Simulation summary

When the reaction GaCl$_{2}$(g) → GaCl(g) + Cl(g) is calculated with ωB97M-V//ωB97X-D3(BJ) (remark: not checked against measurements), the BDE(0 K) is 1.97 eV.
When the Al(CH$_{3}$)Cl$_{2}$ adsorbate on Rh(111) is calculated with optB88-vdW//rev-vdW-DF2 (remark: the same calculation in rev-vdW-DF2 missed its lab check on binding energies), the harmonic Gibbs free energy of adsorption at 10 Pa and 200 °C is -0.76 eV, the harmonic Gibbs free energy of adsorption at 10 Pa and 300 °C is -0.50 eV and the harmonic Gibbs free energy of adsorption at 10 Pa and 400 °C is -0.24 eV.
We ran r2SCAN+rVV10 on the reaction O-H* + O-Ru(C5H5)* → (O)2Ru* + CpH (later ligand exchange; following O-H* + RuCp2 → O-Ru(C5H5)* + CpH; the grafted Ru is bonded to one O and one OH of the surface) on amorphous SiO2 with 4.1 OH per nm² (1.45 nm² cell) (remark: this method missed its lab check on barriers; a spin crossing wasn't calculated; may be largely strain; one patch of a glass that a learned potential made) and found that its activation energy barrier (E$_{a}$) is 1.03 eV, its reverse barrier height with respect to the products in their adsorbed state is 0.29 eV and its E$_{a}$,overall incl. desorption (largest energy increase from any state to a later one) is 3.63 eV.
When the Cl + Cd system (two neutral atoms in free space) (lowest-energy state found, zero impact parameter, as a function of c.m. collision energy) is calculated with scalar-relativistic CCSD(T) (remark: not checked against measurements), the minimum interatomic separation R$_{min}$ in a collision at 1 eV is 1.853 Å, the minimum interatomic separation R$_{min}$ in a collision at 3 eV is 1.753 Å, the minimum interatomic separation R$_{min}$ in a collision at 10 eV is 1.567 Å, the minimum interatomic separation R$_{min}$ in a collision at 30 eV is 1.332 Å, the minimum interatomic separation R$_{min}$ in a collision at 100 eV is 1.043 Å and the minimum interatomic separation R$_{min}$ in a collision at 300 eV is 0.807 Å.
We ran LC-ωPBE-D3(BJ)/SMD//B3LYP-D4 on the aqueous cleavage of the Si-O bond of SiF-O at a corner of the cube Si8O12, whose other corners bear H (a cluster model of SiO2) by water (associative reaction in pure water with 3 more waters included explicitly, alternative to the lowest route found) (remark: this method missed its lab check) and found that its Gibbs energy of activation at 25 °C taken as the largest increase from the reactants or any preceding minimum is 62.9 kJ/mol.
We ran RPBE//rev-vdW-DF2 on the reaction RuCp2(g) + 20 H2O(g) → Ru(s) + 10 CO2(g) + 25 H2(g) (remark: this method missed its lab check, putting depositions too far uphill) and found that its reaction energy (electronic) is 7.19 eV, its ΔG at 200 °C with each gas at 1 bar is -4.16 eV, its ΔG at 300 °C with each gas at 1 bar is -5.62 eV and its ΔG at 400 °C with each gas at 1 bar is -7.15 eV.
When a Br atom (bonded to Ti of the surface; accepting an H bond from O) of reacted HBr (split into Br (on Ti) and H (on O)) on clean anatase-TiO$_{2}$(101) slab (areal coverage of 0.86 per square nanometer) is calculated with HSE06 ΔSCF on r2SCAN+rVV10 geometries (remark: not checked against measurements; other products may be lower), the Br 3d5/2 binding energy shift relative to Br bonded to H in gas-phase HBr is -3.73 eV.
We ran r2SCAN+rVV10 on polar orthorhombic (Pca21) Hf0.5Zr0.5O2 with Ca on 3.12% of the cation sites and compensating vacancies on 1.56% of the O sites ((111) film at -2% biaxial strain, one quasi-random Zr16Hf15CaO63 cell) and found that its Z*(Ca), mean is 2.57 e, its Z*(Hf), mean is 5.22 e, its Z*(Zr), mean is 5.31 e and its Z*(O), mean is -2.63 e.
When the N recoil in Si$_{3}$N$_{4}$ (trisilicon tetranitride) (β-Si$_{3}$N$_{4}$, PKA on a threefold axis and bonded to 3 Si, 182-atom supercell, 0 K, recoil direction ~3° from [-1010], 50° from the direction to a bonded neighbor, impact parameter 1.3 Å with the Si atom 1.1 Å ahead, single trajectory, recoil energy 14.3 eV) is calculated with r2SCAN molecular dynamics, the recoil atom kinetic energy after 2.43 fs is 12.59 eV, the recoil atom kinetic energy after 4.18 fs is 10.25 eV, the recoil atom kinetic energy after 5.13 fs is 9.02 eV, the recoil atom kinetic energy after 8.36 fs is 6.24 eV, the recoil atom kinetic energy after 12.24 fs is 4.16 eV and the recoil atom kinetic energy after 17.06 fs is 2.71 eV.
We ran r2SCAN+rVV10 on a full inhibitor layer of butanoic acid (bound by nPrCOOH + OH* → C4H7O2* + H2O) on amorphous HfO2 with 6.7 OH per nm² (1.19 nm² cell, 5.0 molecules per nm²) (remark: one patch of a glass that a learned potential made) and found that its average oxygen–hafnium distance for the bonds that attach the adsorbate to the surface is 2.21 Å, its average carbon–hafnium distance for the bonds that attach the adsorbate to the surface is 2.71 Å, its mean Q$_{Bader}$ of a molecule's largest adsorbed fragment is -0.75 e and its change in cell dipole moment relative to the uninhibited surface, positive with the positive end outward is 0.45 e Å.
We ran dielectric-dependent range-separated hybrid r2SCAN on single Sn vacancy in a freestanding 1T-SnS$_{2}$ monolayer (remark: a charge is only barely stable; such values missed their lab check) and found that its (2-/-) CTL above the VBM is 2.94 eV, its (2-/-) CTL below the CBM is 0.64 eV and its ε(-1/-2) vs. vacuum is -5.08 eV.
We ran r2SCAN-D4//PBE0-D3(BJ) on the gas-phase reaction AlCl2(NHtBu) → AlCl2(NH2) + Me2C=CH2 (remark: not checked against measurements) and found that its one-step enthalpy of the transition state relative to the reactants at 298 K is 272.3 kJ/mol.
When the reaction SiH4(g) + H* → SiH3* + H2(g) (exchange with a surface group; the two bonds swap partners) at a surface Ge atom next to Si on H-covered Si(001)-2×1 (2.36 nm² cell) is calculated with transition-state theory on r2SCAN+rVV10 (remark: not checked against measurements), the log10(rate/s⁻¹) per free site from the gas at 1 Torr, 400 °C is -12.8, the log10(rate/s⁻¹) per free site from the gas at 1 Torr, 600 °C is -8.9, the log10(rate/s⁻¹) per free site from the gas at 1 Torr, 800 °C is -6.5 and the log10(rate/s⁻¹) per free site from the gas at 1 Torr, 1000 °C is -4.8.
When the reaction HF(g) → HF(surface, split or whole) on reconstructed fluorinated monoclinic ZrO$_{2}$(-111) surface bearing F, after adsorption of 3.0 HF/nm² (1.33 nm² surface cell) is calculated with rev-vdW-DF2//r2SCAN+rVV10 (remark: not checked against measurements; a rebuilt layer, which a real surface needn't reach), the integral reaction energy at this coverage, averaged from zero coverage is -0.78 eV and the ΔE$_{r}$ averaged over the coverage interval starting at 1.5 nm⁻² and ending at this coverage is -0.73 eV.
We ran r2SCAN on a Ge dangling bond back-bonded to three O atoms near the GeO$_{2}$/Ge(001) interface (3.7 Å into the amorphous GeO2 from interface 2, total charge 0, reaction: Ge-H + H2O → Ge-OH + H2) (remark: one path at one site in one model; not checked against measurements) and found that its forward activation energy is 2.21 eV.
We ran optB88-vdW//rev-vdW-DF2 on CH$_{2}$NH$_{2}$(ads) → CH$_{2}$NH(ads) + H(ads) on hexagonal MoSi$_{2}$(10-11) (Si termination) (remark: the same calculation in rev-vdW-DF2 missed its lab check; the surface itself rearranges) and found that its activation energy (E$_{a}$) relative to the adsorbed reactant state is 0.94 eV.
When an O atom (bonded to 2 In and 2 Zn; 2.84 Å from the defect) at an O vacancy holding two H (charge +2; as one H on metal and a hydroxyl; the missing O was bonded to 2 In and 1 Zn; nearest metals Zn at 1.9 Å, In at 2.0 Å, In at 2.3 Å, In at 3.2 Å and In at 3.4 Å) in amorphous In-Zn oxide (In:Zn = 1:1) is calculated with LAK on r2SCAN geometries (remark: such values missed their lab check; a learned potential made the glass; the sign means little, as η is near 1), the oxygen-17 quadrupolar coupling C_Q is 1.57 MHz.
When the close-packed A-type step (square microfacet) on the N-terminated (111) surface of cubic TiN (titanium(III) nitride) (Fm-3m) (unreconstructed single-layer step, vicinal (112) surface, terrace width 6.9 Å, second most stable edge termination in PBEsol at mid-range chemical potentials, lowest-coordinated atom Ti (CN 3), deficit of 1.3 N atoms per period relative to bulk and terraces, for the Ti atom with CN 5 (cutoff 2.53 Å)) is calculated with PBEsol, the displacement Δz from the ideal bulk site along the outward normal of the vicinal surface is 0.05 Å, the mean bond strain with respect to the bulk crystal is -2.2 % and the centroid of the occupied d-projected DOS with respect to E$_{F}$ is -3.38 eV.
When a Ga atom (bonded to 4 O at 1.80 to 1.90 Å) in amorphous InGaZnO$_{4}$ (quenched structure 8, no defects) is calculated with r2SCAN (remark: such values missed their lab check; a learned potential made the glass), the ⁷¹Ga quadrupolar coupling constant C_Q is 22.6 MHz and the η (EFG) is 0.52.
When the reaction H(g) + H* → H2(g) (abstraction by a radical) at a surface C atom at a step's edge on H-covered 4H-SiC(0001) with bilayer steps (2.62 nm² cell) is calculated with r2SCAN+rVV10 (remark: not checked against measurements), the pre-reaction adsorption energy, negative when bound is -0.09 eV, the net reaction energy including product desorption, from separated reactants to separated products is -0.25 eV, the energy of the adsorbed products relative to the separated reactants, before desorption is -0.30 eV and the energy of desorption of the gaseous product is 0.05 eV.
When the gas-phase dissociative electron attachment e⁻ + SiCl2(OSiMe3) → SiCl2 + OSiMe3⁻ is calculated with B2GP-PLYP-D3(BJ)//ωB97X-D3(BJ) (remark: not checked against measurements), the reaction threshold energy from thermochemistry at 0 K is 1.06 eV.
We ran r2SCAN+rVV10 on Si-doped t-HfO$_{2}$ (P42/nmc) at 6.25% of cation sites, with dopants filling successive neighbouring cation planes perpendicular to the polar-phase b axis (Hf$_{30}$Si$_{2}$O$_{64}$ supercell, zero stress) (remark: this method missed its lab check) and found that its total energy difference with respect to the polar Pca2_1 polymorph is -34.9 meV per formula unit.
When YAu2Si2 (I4/mmm) is calculated with r2SCAN + SOC (remark: not checked against measurements), the (ħω_p,a)² is 24.2 eV² and the ħ²ω_p² (Drude, E ∥ c) is 23.2 eV².
We ran ωB97M-V//r2SCAN+rVV10 on the etch step (*Si)3SiH + HF(g) + H2O(g) → (*Si)2SiHF + *SiH + H2O(g) (HF breaking the Si-Si back bond, with H2O as the proton's relay) on Si(111) with every top Si atom bearing a single H (1.15 nm² surface cell) (remark: r2SCAN+rVV10 missed its lab check on barriers) and found that its intrinsic activation energy (relative to the adsorbed reactant) is 2.35 eV, its energy of the transition state relative to the isolated reactants is 1.72 eV and its energy barrier of the back reaction from the adsorbed products is 2.25 eV.